In2GaAsSb2 in P3m1, indium-site lead (Pb_{In}) (next to 4 Sb), 25% Pb substitution by PBE+D3(BJ) (remark: doubtful) → total spin moment ms of the cell 0.139 Bohr magnetons, highest spin moment of any atom 0.019 Bohr magnetons
boron nitride in P-6m2, neutral hydrogen in an interstitial position (H_{i}), supercell of 36 atoms by r²SCAN+rVV10 → total spin moment ms of the cell 0.998 Bohr magnetons, highest spin moment of any atom 0.091 Bohr magnetons
Na3SbO3 in I-43m, neutral Li interstitial, 28-atom cell by mBJ → total spin moment ms of the cell 1 Bohr magnetons, highest spin moment of any atom 0.025 Bohr magnetons
K4Ta2Sb2O11N in Pm, two solute atoms far from each other by r²SCAN → total spin moment ms of the cell 2 Bohr magnetons, highest spin moment of any atom 0.633 Bohr magnetons
GeSi5N8 in Pm, neutral Si vacancy (site 2 of 5), 28-atom cell by r²SCAN (remark: doubtful) → total spin moment ms of the cell 4 Bohr magnetons
Na2MnCl4 in Pbam, neutral vacant manganese site (Vac_{Mn}), supercell of 28 atoms by PBEsol → total spin moment ms of the cell 13 Bohr magnetons, highest spin moment of any atom 4.018 Bohr magnetons
HfZr3O8 in Amm2, zirconium-site niobium (Nb_{Zr}) (site 2 of 2), substitution level 1/6 by mBJ → total spin moment ms of the cell 1 Bohr magnetons, highest spin moment of any atom 0.905 Bohr magnetons
Hf3TiO8 in I-42m, neutral fluorine in an interstitial position (F_{i}), supercell of 24 atoms by PBEsol → total spin moment ms of the cell 1 Bohr magnetons, highest spin moment of any atom 0.415 Bohr magnetons